Calculated properties

LiFeO2 (P41212) was studied in DFT-PBE, where its magnetization M equals 0.0 μB per atom.

Within r2SCAN+U, double perovskite Bi2FeCrO6 is found to have a magnetization M of 0.2 μB per atom.

Within DFT-r2SCAN, Y2CuTe3Cl (P3m1) is found to have a magnetization M of 0.0 μB per atom.

Within DFT-r2SCAN, BaPa2O6 (I4/mmm) is found to have a magnetization M of 0.0 μB per atom.

U3Sb2As3 (P21/m) was studied in r2SCAN+rVV10, where its magnetization M equals 0.4 μB per atom.

Within HSEsol, K2NaSb (F-43m) is found to have a magnetization M of 0.0 μB per atom.

Pb4Br5Cl3 (Pm) was studied in r2SCAN+rVV10, where its magnetization M equals 0.0 μB per atom.

Within DFT-r2SCAN, K2SbCl6 (P-1) is found to have a magnetization M of 0.0 μB per atom.